Simulation summary

- monoclinic ZrPdSr2O6 [P21/c, #14]: r²SCAN absolute value of the nuclear quadrupole coupling constant of zirconium 2.41 MHz, maximum zirconium nuclear quadrupole resonance (NQR) frequency 0.676 MHz
- orthorhombic Np2NiBaS4 [Cmcm, #63]: r²SCAN absolute value of the nuclear quadrupole coupling constant of nickel 9.19 MHz, maximum nickel nuclear quadrupole resonance (NQR) frequency 4.60 MHz
- SrCaZn10 [Pmmm]: r²SCAN absolute value of the nuclear quadrupole coupling constant of calcium 0.827 MHz, maximum calcium nuclear quadrupole resonance (NQR) frequency 0.175 MHz
- orthorhombic Fe14TiGe [Cmmm, #65]: r²SCAN absolute value of the nuclear quadrupole coupling constant of germanium 16.5 MHz, maximum germanium nuclear quadrupole resonance (NQR) frequency 2.54 MHz
- tetragonal Ga2NaI3 [I4/mmm, #139]: r²SCAN+rVV10 absolute value of the nuclear quadrupole coupling constant of gallium 3.24 MHz, maximum gallium nuclear quadrupole resonance (NQR) frequency 1.62 MHz
- monoclinic AuNiTa [C2/m, #12]: r²SCAN absolute value of the nuclear quadrupole coupling constant of nickel 9.37 MHz, maximum nickel nuclear quadrupole resonance (NQR) frequency 4.70 MHz
- tetragonal LaSrNa2F8 [I-4m2, #119]: r²SCAN absolute value of the nuclear quadrupole coupling constant of lanthanum 9.04 MHz, maximum lanthanum nuclear quadrupole resonance (NQR) frequency 1.94 MHz, principal EFG component V_zz at the F site 5.01 ×10²¹ V/m², quadrupole asymmetry parameter for fluorine 0.22
- tetragonal Pt4La2LiGe3 [P-4m2, #115]: r²SCAN absolute value of the nuclear quadrupole coupling constant of lanthanum 27.3 MHz, maximum lanthanum nuclear quadrupole resonance (NQR) frequency 5.84 MHz